Computed values

Formula & Case & Method & Remark & ¹⁷O quadrupolar coupling constant C_Q [MHz] & Electric field gradient asymmetry parameter \\
\hline
amorphous 3:1:2 indium-gallium-zinc oxide & O atom (bonded to 3 In and 1 Zn; 2.47 Å from the defect) at an O vacancy with one H 3.6 Å away (charge -1; as H on metal; the missing O was bonded to 3 In and 1 Ga; the metals nearest to the vacant site are Zn at 1.5 Å, Ga at 1.6 Å, In at 2.5 Å, Zn at 2.8 Å and Zn at 3.5 Å) & DFT-r2SCAN & such values missed their lab check; a learned potential made the glass; it may ionize in a larger cell; metals trap two of the electrons, and in HSE06 such forms are almost never as stable as charge +1 & 2.02 & 0.54 \\